| formula | symmetry | functional | √⟨v_F²⟩ [10⁵ m/s] | plasma frequency along the a axis [eV] | plasma frequency ωp along b [eV] | ħω_p,c [eV] |
|---|---|---|---|---|---|---|
| Ti3LiS4 | P-3m1, #164 | DFT-r2SCAN | 1.99 | 2.26 | 2.26 | 1.22 |